Computed values

Formula, Space group, Case, Functional, Remark, Result
In2Al2PAs3, "Pmm2, No. 25", -, hybrid DFT (HSE06), -, calculated bandgap 1.76 eV
In2SeS, "P-6m2, No. 187", "silicon on the indium site (Si_In) (next to 1 In and 3 Se), +0.8% equibiaxial strain parallel to (0001), Si doping level 6.25%", PBE+D3(BJ), -, cell length a 3.976 Å; c 16.20 Å; average bond length at the dopant site (4 nearest neighbors) 2.442 Å; relative change in volume per atom -0.769 %
GeSi3O8, "Cmmm, No. 65", "nitrogen on the oxygen site (N_O) (site 3 of 3), 1 out of 32", r²SCAN+D3(BJ)-ATM, -, total magnetization of the cell 1 μB; largest local spin magnetic moment μ_spin 0.609 μB
tantalum hemicarbide (Ta2C), -, "(10-10) slab, thickness of about 8 Å, with substitution of the outermost Ta by V", DFT-PBEsol, -, net spin moment 0.34 μB per atom
GaB5As6, Cm, "neutral Ga-on-B antisite (site 4 of 5), 36-atom cell, from the pure elements", DFT-PBE, -, E_form 0.47 eV
Ga2AlP2As (11-20) surface, "P3m1, No. 156", 3.9 Å thick film, DFT-PBE, -, surface energy γ 0.56 J m⁻²
W3MoS5Se3, "P3m1, No. 156", "chlorine on the selenium site (Cl_Se) (site 1 of 3), 1 out of 9", SevenNet-0+D3(BJ) (machine-learned potential), -, ΔE_sub 0.00 eV
Sb4SSe3Te2, "Cm, No. 8", "isolated sheet, 2 ML", r²SCAN+rVV10, doubtful, hole effective mass mh* harmonically averaged over directions 0.536 m_e